| compound | system | method | remark | barrier height referenced to the adsorbed state [eV] | energy of the transition state above the separated reactants [eV] | reverse barrier [eV] | overall kinetic barrier (largest cumulative energy climb between any state and a later one) [eV] |
|---|---|---|---|---|---|---|---|
| α-cristobalite SiO2(101) with 4.9 single silanols per nm² | reaction O-GeH3* + O3 → O-GeH2(OOOH)* (oxidant's insertion; following O-H* + Ge2H6 → O-GeH3* + GeH4; the grafted Ge is bonded to one O of the surface; GeH3 = germyl), 1.63 nm² cell | HSE06-D3(BJ)//r2SCAN+rVV10 | not checked against measurements; one determinant describes ozone poorly | 0.33 | 0.08 | 3.16 | 0.33 |